crystal; symmetry; system; method; remark; result
Ta2RuPt; Cmmm; -; r2SCAN meta-GGA; -; "lattice constant a 7.565 Å; lattice constant b 8.129 Å; lattice constant c 4.173 Å; density 17.03 g/cm³; mean distance to the nearest neighbour 2.729 Å; shortest distance from Pt to its first shell of neighbours 2.776 Å"
NaInSe2; R-3m; -; DFT (PBEsol); without LO-TO splitting; highest zone-center phonon 201 cm⁻¹
Y3ScAl4; Im-3m; -; r2SCAN meta-GGA; -; density of states within about 0.2 eV of the Fermi level 0.354 states/eV per atom
Sr4Zr3O10; I4/mmm; +2% [100] uniaxial strain; TM; -; calculated band gap 3.28 eV
Y3RuSn3Ge2; P-62m; +0.75% [1-100] uniaxial strain; r2SCAN meta-GGA; -; volume 22.3 Å³ per atom
C4H6; C2/m; -1.5% biaxial strain in the (001) plane; r²SCAN+D3(BJ); doubtful; hole mass (harmonic mean over directions) 1.244 m_e
TaCo2B4; Immm; -; WC; -; density of states within about 0.2 eV of the Fermi level 0.272 states/eV per atom
PtSeS; P2/m; ordered, space group P2/m, 58% unlike pairs; TM; doubtful: it includes the strain energy of another functional's geometry; energy relative to the P2/m order with 67% unlike pairs 1.719 meV/atom
Sc2TiPd; P4/mmm; -; MS2; -; volume 19.1 Å³ per atom
Sn3Ge3Se5Te; P4mm; -; PET-OMAD-S (machine-learned potential); -; formation energy -0.30 eV per atom
TiNbCu8; P4/m; -; MACE-MPA-0 (machine-learned potential); -; volume 13.1 Å³ per atom
CaYB2S6; R-3; under an applied pressure of 2 GPa; r2SCAN meta-GGA; -; volume 21.9 Å³ per atom